compound & symmetry & functional & remark & result \\
\hline
Au$_{6}$Sr$_{12}$N & R$\bar{3}$, #148 & r²SCAN & - & states at the Fermi level per eV per atom of its element (Sr 4d) 0.51; states at the Fermi level per eV per atom of its element (Au 5d) 0.023; states at the Fermi level per eV per atom of its element (N 2p) 0.13 \\
BaZnSnS4 & Fdd2 & r²SCAN+rVV10 & - & elastic constant (C44) 14.8 GPa; elastic constant (C55) 25.6 GPa; elastic constant (C66) 15.7 GPa \\
Ir$_{19}$Y$_{5}$Si$_{12}$ & P$\bar{6}$2m, #189 & r²SCAN & - & formation energy -1.04 eV per atom \\
Cr$_{2}$GaScO$_{6}$ & R3, #146 & r²SCAN+U & - & computed band gap 2.84 eV \\
TlSrRb$_{2}$Sb$_{2}$ & Pmc2$_{1}$, #26 & r²SCAN+rVV10 & - & formation energy -0.66 eV per atom \\
In$_{5}$Pd$_{3}$Ca & Cmcm, #63 & r²SCAN & - & volume 23.0 Å³ per atom \\
BaAg2GeSe2S2 & C2 & r²SCAN+rVV10 shifted to the HSE06 gap & - & computed onset above band gap 1.26 eV; onset of direct absorption at 10 per μm 3.19 eV; direct absorption at 589 nm 0.32 per μm; efficiency of an ideal solar cell 0.5 μm thick by direct absorption 9.7 % \\
RhCaF$_{6}$ & R$\bar{3}$, #148 & r²SCAN & - & nearest neighbours (Rh–F) 1.91 Å; nearest neighbours (Ca–F) 2.26 Å \\
C$_{15}$H$_{18}$INO & P$\bar{1}$, #2 & r²SCAN+rVV10 & - & formation energy -0.12 eV per atom \\
V$_{2}$CrAlO$_{6}$ & R3, #146 & HSE & - & computed least direct gap 2.63 eV \\
VTiO$_{3}$ & R$\bar{3}$, #148 & r²SCAN & - & Neel temperature 469 K; mean field temperature 904 K; Curie Weiss temperature -932 K; magnon bandwidth 183 meV; fastest magnon speed 59 km/s; slowest magnon speed 24 km/s \\
V7Ir & I4/mmm & r²SCAN & - & mean Bader basin volume (V) 11.9 Å³; mean Bader basin volume (Ir) 22.2 Å³ \\
GdNdCs$_{2}$S$_{4}$ & P$\bar{3}$m1, #164 & HSE & 4f levels left out & computed least direct gap 3.06 eV \\
Sn$_{5}$Zn$_{2}$Sr$_{5}$ & C2/m, #12 & r²SCAN & - & width of hyperbolic range 0.59 eV; mean interband ε2 from 800 to 2500 nm 27 \\
AcNdK$_{2}$O$_{4}$ & P2/m, #10 & HSE & 4f levels left out & computed least direct gap 4.79 eV; computed band gap with spin-orbit coupling 4.45 eV; computed least direct gap with spin-orbit coupling 4.56 eV \\
stage-2 LiC$_{12}$ & - & r²SCAN+rVV10 & - & permittivity at 633 nm (ε1) -0.48; permittivity at 633 nm (ε2) 2.1 \\
SnGa$_{8}$In$_{3}$ & R3m, #160 & r²SCAN & - & nearest neighbours (Ga–Ga) 2.72 Å; nearest neighbours (In–Ga) 3.19 Å; nearest neighbours (Ga–Sn) 3.20 Å \\
LaAgO2 & P63/mmc & r²SCAN & - & bulk modulus 99 GPa \\
LiBaH3 & Pm-3m & r²SCAN & - & r2SCAN gap without the coupling 2.89 eV \\
AlRbTe$_{2}$ & I4/mcm, #140 & r²SCAN+rVV10 & - & energy above hull 0.0 meV/atom; cohesive energy 3.36 eV/atom; density 4.53 g/cm³; formation energy with spin-orbit coupling -0.955 eV/atom \\
Sc4Mg3Ga & P4/mmm & r²SCAN & - & elastic constant (C11) 80.2 GPa; elastic constant (C12) 44.9 GPa; elastic constant (C13) 50.9 GPa; elastic constant (C33) 64.1 GPa; elastic constant (C44) 66.3 GPa; elastic constant (C66) 53.4 GPa \\
GaCoNiO$_{4}$ & P4$_{1}$22, #91 & HSE & - & sizes of the largest moments within atomic spheres (Ni) 1.70 μB \\
Ba2FeRuO6 & Fm-3m & HSE & - & computed least direct gap 2.31 eV \\
La$_{5}$Sr & P4/mmm, #123 & r²SCAN & - & volume 41.2 Å³ per atom \\
Na$_{2}$S$_{4}$O$_{6}$·2H$_{2}$O & C2, #5 & r²SCAN & - & elastic constant (C44) 9.0 GPa; elastic constant (C55) 13.6 GPa; elastic constant (C66) 7.7 GPa; elastic constant (C15) -11.9 GPa; elastic constant (C25) -1.1 GPa; elastic constant (C35) -7.5 GPa \\
YCuSi & P-6m2 & r²SCAN & - & field gradient Vzz (Si) 0.31 ×10²¹ V/m²; field gradient's asymmetry (Si) 0.00 \\
TaSc$_{2}$ & C2/m, #12 & r²SCAN & - & states at the Fermi level per eV per atom of its element (Sc 3d) 0.72; states at the Fermi level per eV per atom of its element (Ta 5d) 0.64 \\
Y3NiSn2 & Pnma & r²SCAN & - & volume 25.5 Å³ per atom \\
MoV$_{9}$ & C2/m, #12 & r²SCAN & - & mean Bader charge (V) 0.13 e; mean Bader charge (Mo) -1.13 e \\
CaB5O8(OH)·H2O & P21/c & r²SCAN+rVV10 & - & mean Bader basin volume (Ca) 11.9 Å³; mean Bader basin volume (H) 2.3 Å³; mean Bader basin volume (B) 1.4 Å³; mean Bader basin volume (O) 15.1 Å³ \\
PdIrLa$_{2}$P$_{2}$O$_{2}$ & P$\bar{4}$m2, #115 & r²SCAN & - & colour CIELAB (L*) 60; colour CIELAB (a*) -11; colour CIELAB (b*) -4; colour CIELAB (C*) 11 \\
RhAgLi$_{2}$F$_{8}$ & Cmmm, #65 & r²SCAN & - & electron density of states mass 19 m_e; effective density of conduction states at 300 K 2e+21 per cm³; distance to the next conduction band of its spin 0.66 eV; hole mass 3.7 m_e; hole density of states mass 6.1 m_e; effective density of valence states at 300 K 3.8e+20 per cm³ \\